DFT results

HSE06 gives PdK2As2(100) (Cmcm, no. 63) (13.2 Å film) a calculated E_g^dir of 1.062 eV.

PBE predicts that B2PN (P-4m2, no. 115) has a heat of formation of -0.3 eV per atom.